[DD-PBE0 on HSE06 geometries] silicon, Cr-Al pair (Crᵢ–Al_Si), charge +1, spin 2, about Cs symmetry, nucleus: Si with 4 Si at 2.33 to 2.42 Å and 1 Cr at 2.53 Å, 2.53 Å from the atom with the most spin, mean of 2 alike: net spin on the atom (in its Voronoi cell) = 0.068 electrons
[r2SCAN on HSE06 geometries] IGZO (#10), Li dopant on a Zn site, Ga and Zn ordered in rows, charge 0, spin 1/2, about C1 symmetry, nucleus: Ga with 5 O at 1.87 to 2.12 Å, 1.91 Å from the atom with the most spin: net spin on the atom (in its Voronoi cell) = -0.011 electrons
[HSE06] m-hafnia, N-C pair (N_O–C_O), charge 0, spin 1/2, on the O site with 4 Hf at a mean 2.20 Å and the O site with 3 Hf at a mean 2.08 Å, about C1 symmetry, nucleus: Hf with 6 O at 2.07 to 2.19 Å and 1 N at 2.35 Å, 2.99 Å from the atom with the most spin (remark: this charge is never the stable one): net spin on the atom (in its Voronoi cell) = 0.027 electrons, net s spin on the atom (in its PAW sphere) = 0.001 electrons, net p spin on the atom (in its PAW sphere) = 0.002 electrons, net d spin on the atom (in its PAW sphere) = 0.019 electrons
[HSE06] quartz (silicon dioxide) (#154), Be dopant on a Si site, charge -1, spin 1/2, about C1 symmetry, nucleus: Si with 4 O at 1.61 to 1.63 Å, 3.51 Å from the atom with the most spin: net spin on the atom (in its Voronoi cell) = 0.004 electrons, net s spin on the atom (in its PAW sphere) = -0.002 electrons, net p spin on the atom (in its PAW sphere) = -0.002 electrons, net d spin on the atom (in its PAW sphere) = 0.005 electrons
[HSE06] 4H-silicon carbide, Mg dopant on a Si site, 4H polytype, charge -1, spin 1/2, on the quasi-cubic site of Si, about Cs symmetry, nucleus: Si with 4 C at 1.86 to 1.89 Å, 1.86 Å from the atom with the most spin: net spin on the atom (in its Voronoi cell) = 0.004 electrons, net s spin on the atom (in its PAW sphere) = -0.003 electrons, net p spin on the atom (in its PAW sphere) = -0.008 electrons, net d spin on the atom (in its PAW sphere) = 0.010 electrons
[DD-PBE0 on HSE06 geometries] beta-silicon nitride, vacancy-P pair (V_N–P_Si), charge -1, spin 1/2, on the N site with 3 Si at a mean 1.74 Å, about C1 symmetry, nucleus: Si with 4 N at 1.71 to 1.74 Å, 3.03 Å from the atom with the most spin (remark: this charge is never the stable one): net spin on the atom (in its Voronoi cell) = 0.011 electrons
[r2SCAN on HSE06 geometries] zinc-blende SiGe (F-43m), P on Ge's site next to a vacancy of Si, an ordered alloy, charge -2, spin 1/2, about Cs symmetry, nucleus: P with 3 Si at 2.30 Å, part of the defect, 3.66 Å from the atom with the most spin: net spin on the atom (in its Voronoi cell) = 0.006 electrons
[r2SCAN on HSE06 geometries] sinoite (disilicon dinitride oxide), C dopant on a N site, charge 0, spin 1/2, about C1 symmetry, nucleus: Si with 1 O at 1.62 Å, 2 N at 1.72 to 1.73 Å and 1 C at 1.81 Å, 1.81 Å from the atom with the most spin: net spin on the atom (in its Voronoi cell) = 0.010 electrons